Crystal, Case, Theory, Remark, Electric quadrupole coupling constant C_Q of the O-17 nucleus [MHz]
reduced-density amorphous InGaZnO4 (ρ = 5.24 g cm⁻³), "O atom (bonded to 1 Ga and 3 Zn; 3.20 Å from the defect) at an O vacancy holding one H (charge -1; as H on metal; the missing O was bonded to 1 In and 2 Zn; nearest metals In at 1.7 Å, Zn at 1.8 Å, Zn at 1.9 Å, Zn at 2.5 Å and Zn at 3.2 Å)", HSE06 on r2SCAN geometries, "such values missed their lab check; a learned potential made the glass; metals trap two of the electrons, and in HSE06 such forms are almost never as stable as charge +1", -2.71